Task: estimate the DFT (r2SCAN) result for K₂RuSbO₆ (R3, #146).
Answer: calculated Eg (direct) 1.14 eV

Q: What does hybrid DFT (HSE06) give for PbSn2BrF5 (Cm)?
A: The calculated Eg is 3.75 eV.

Task: estimate the DFT-PBE result for the lithium tin selenide Li₂SnSe₃ (Cc, #9).
Answer: calculated Eg (direct) 1.21 eV

Task: estimate the r²SCAN+rVV10 result for RbTl3Br4 (Pm-3m) (no spin).
Answer: formation enthalpy -1.19 eV per atom

Task: estimate the DFT (LDA) result for the thorium aluminum carbide ThAl₄C₄ (I4/m, #87).
Answer: mean atomic volume 12.1 Å3/atom

Q: What does r²SCAN+U give for the lithium cobalt aluminum fluoride LiCoAlF₆ (R3, #146)?
A: The density ρ is 3.57 g/cm3.

Task: estimate the r²SCAN+rVV10 result for the rubidium silver tin telluride Rb₂Ag₂SnTe₄ (P2/c, #13).
Answer: mean atomic volume 34.4 Å3/atom

Q: What does DFT-PBE give for MnSiO₂(OH)₂ (P2₁, #4)?
A: The mean atomic volume is 13.2 Å3/atom.

Task: estimate the DD-RSH-CAM with spin-orbit coupling result for Tl₂IBr (R3̄m, #166).
Answer: calculated Eg 2.80 eV

Task: estimate the diffusion Monte Carlo on cohesion (with LDA's fixed nodes, against r²SCAN+rVV10) result for IOF (P2₁2₁2₁, #19).
Answer: change in cohesive energy on going from DFT to diffusion QMC -0.25 eV per atom

Q: What does r²SCAN linear response, Monte Carlo give for the nickel manganese oxide Ni₃MnO₄ (Pm3̄m, #221)?
A: The linear-response Néel temperature TN is 350 K.

Task: estimate the DFT (r2SCAN) result for the molybdenum chromium silicide Mo₂CrSi₆ (I4/mmm, #139).
Answer: net magnetic moment μ 0.00 Bohr magnetons per atom

Task: estimate the r²SCAN+U result for the iron vanadium oxide FeV₃O₉ (C2/c, #15).
Answer: maximum atomic magnetic moment μ_max 4.01 μB, saturation magnetisation μ_0M_s 0.00 T and FM stabilisation energy against the most favourable competing order -10 meV per magnetic atom

Task: estimate the DFT (r2SCAN) result for the cobalt zinc arsenide CoZn₂As (P4₂/mnm, #136).
Answer: maximum atomic magnetic moment μ_max 0.92 μB, saturation magnetisation μ_0M_s 0.18 T, absolute spin polarisation at the Fermi level 50 % and FM stabilisation energy against the most favourable competing order 24 meV per magnetic atom

Task: estimate the r²SCAN+rVV10 result for MgZr2I6 (P-3m1) (remark: the crystal is unstable).
Answer: decomposition energy for loss of solid I 1.47 eV per I atom

Task: estimate the hybrid DFT (HSE06) result for the barium cadmium tantalum oxide Ba₃CdTa₂O₉ (P3̄m1, #164).
Answer: mean atomic volume 14.5 Å3/atom

Q: What does DD-r²SCANH with spin-orbit coupling give for the lanthanum molybdenum nitride La₃MoN₅ (I4/mcm, #140)?
A: The calculated Eg is 1.57 eV.

Task: estimate the DFT (r2SCAN) result for the Lu-Rh-Pt-Sn compound Lu₃RhPt₂Sn₃ (P6̄2m, #189).
Answer: calculated Eg 0.00 eV

Task: estimate the hybrid DFT (HSE06) result for Cd(OH)F·2H₂O (Cm, #8).
Answer: calculated Eg 4.71 eV

Task: estimate the evGW0 result for RbSc(SO4)2 (P-3).
Answer: calculated Eg 9.30 eV

Task: estimate the DFT (r2SCAN) result for the magnesium manganese sulfide MgMnS₂ (Pbcn, #60).
Answer: net magnetic moment μ 0.00 Bohr magnetons per atom

Task: estimate the DFT (r2SCAN) result for the cobalt oxide CoO₂ (Pnnm, #58).
Answer: maximum atomic magnetic moment μ_max 0.55 μB, saturation magnetisation μ_0M_s 0.46 T, absolute spin polarisation at the Fermi level 100 % and FM stabilisation energy against the most favourable competing order 40 meV per magnetic atom

Q: What does DFT (r2SCAN) give for Ca2Pt2In (C2/c)?
A: The net magnetic moment μ is 0.00 Bohr magnetons per atom.

Q: What does DD-RSH-CAM with spin-orbit coupling give for the lanthanum lutetium sulfide LaLuS₃ (Cmcm, #63)?
A: The calculated bandgap difference (lowest direct − fundamental, DD-RSH-CAM) is 0.50 eV.